Formula, Symmetry, Theory, Result
SrTh3Au2, P4/mmm, DFT-r2SCAN, density 11.27 g/cm³; energy above competing phases 0 meV/atom; cohesive energy 4.91 eV/atom; states at Fermi level 0.74 per eV per atom
Pt2Sc2O7, Fd-3m, DFT-r2SCAN, density 8.20 g/cm³; energy above competing phases -57 meV/atom; cohesive energy 5.72 eV/atom